Calculated properties

Q: What does DFT (r2SCAN) give for Ti5AgSb3 [P63/mcm]?
A: The N(E_F) including spin-orbit coupling is 0.59 per eV per atom.

Q: What does DFT (r2SCAN) give for intermetallic W₂CoRh [P4/mmm, no. 123]?
A: The N(E_F) including spin-orbit coupling is 0.46 per eV per atom and the cohesive energy E_c including the spin-orbit interaction is 6.26 eV/atom.

Task: estimate the DFT (r2SCAN) result for Zr5Ga2Sb2 [Cmce].
Answer: N(E_F) including spin-orbit coupling 0.70 per eV per atom

Task: estimate the r²SCAN+rVV10 result for calcium gallium antimonide (Ca₆GaSb₂) [P6̄2m, no. 189].
Answer: N(E_F) including spin-orbit coupling 0.27 per eV per atom

Q: What does DFT (r2SCAN) give for intermetallic Pd₈AuGa₂ [Immm, no. 71]?
A: The N(E_F) including spin-orbit coupling is 0.41 per eV per atom.

Q: What does DFT (r2SCAN) give for strontium palladium platinum boride (Sr₃Pd₆PtB₂) [R3̄m, no. 166]?
A: The N(E_F) including spin-orbit coupling is 0.19 per eV per atom.

Q: What does DFT (r2SCAN) give for intermetallic Zr₃TaNi₂ [Fmm2, no. 42]?
A: The N(E_F) including spin-orbit coupling is 0.82 per eV per atom and the cohesive energy E_c including the spin-orbit interaction is 5.83 eV/atom.

Task: estimate the r²SCAN+rVV10 result for yttrium indium tin selenide (YIn₂SnSe₄) [P2/m, no. 10].
Answer: N(E_F) including spin-orbit coupling 0.30 per eV per atom

Task: estimate the DFT (r2SCAN) result for intermetallic Ta₄Nb₃Ni₆ [R3̄m, no. 166].
Answer: N(E_F) including spin-orbit coupling 1.05 per eV per atom and cohesive energy E_c including the spin-orbit interaction 6.14 eV/atom

Task: estimate the r²SCAN+rVV10 result for thallium manganese chromium telluride (Tl₂MnCr₂Te₆) [C2/m, no. 12].
Answer: N(E_F) including spin-orbit coupling 0.37 per eV per atom

Task: estimate the DFT (r2SCAN) result for intermetallic Y₄Ir₇Sn₆ [Im3̄m, no. 229].
Answer: N(E_F) including spin-orbit coupling 0.35 per eV per atom

Task: estimate the DFT (r2SCAN) result for La3Mg7Ir4 [C2/m].
Answer: N(E_F) including spin-orbit coupling 0.40 per eV per atom and cohesive energy E_c including the spin-orbit interaction 3.98 eV/atom

Task: estimate the r²SCAN+rVV10 result for cobalt rhodium telluride (Co₅RhTe₁₂) [C2/m, no. 12].
Answer: N(E_F) including spin-orbit coupling 0.46 per eV per atom

Q: What does DFT (r2SCAN) give for intermetallic TiIrIn [C2/m, no. 12]?
A: The N(E_F) including spin-orbit coupling is 0.56 per eV per atom.

Q: What does DFT (r2SCAN) give for intermetallic ScTaAl₂ [Pmmm, no. 47]?
A: The N(E_F) including spin-orbit coupling is 0.52 per eV per atom and the cohesive energy E_c including the spin-orbit interaction is 5.01 eV/atom.

Q: What does r²SCAN+rVV10 give for BiY₄Sb₂Se [P2/m, no. 10]?
A: The N(E_F) including spin-orbit coupling is 0.25 per eV per atom.

Task: estimate the DFT (r2SCAN) result for intermetallic HfTi₅Fe₄ [P4/mmm, no. 123].
Answer: N(E_F) including spin-orbit coupling 0.55 per eV per atom and cohesive energy E_c including the spin-orbit interaction 4.91 eV/atom

Q: What does DFT (r2SCAN) give for LaPdAuSi2 [I-4m2]?
A: The N(E_F) including spin-orbit coupling is 0.36 per eV per atom.

Q: What does DFT (r2SCAN) give for intermetallic Ti₂RuPt₅ [Pbam, no. 55]?
A: The N(E_F) including spin-orbit coupling is 0.56 per eV per atom and the cohesive energy E_c including the spin-orbit interaction is 5.99 eV/atom.

Q: What does DFT (r2SCAN) give for intermetallic MgAu₁₂Al₆ [R3̄, no. 148]?
A: The N(E_F) including spin-orbit coupling is 0.29 per eV per atom.

Q: What does r²SCAN+rVV10 give for potassium thallium telluride (K₃TlTe₄) [Immm, no. 71]?
A: The N(E_F) including spin-orbit coupling is 0.16 per eV per atom.

Q: What does DFT (r2SCAN) give for intermetallic La₂Ir₂Au [Immm, no. 71]?
A: The N(E_F) including spin-orbit coupling is 0.60 per eV per atom.

Task: estimate the DFT (r2SCAN) result for Ca2MgPt2Al3 [Cm].
Answer: N(E_F) including spin-orbit coupling 0.43 per eV per atom and cohesive energy E_c including the spin-orbit interaction 4.22 eV/atom

Q: What does r²SCAN+rVV10 give for Te₃Se [P4/mmm, no. 123]?
A: The N(E_F) including spin-orbit coupling is 0.53 per eV per atom.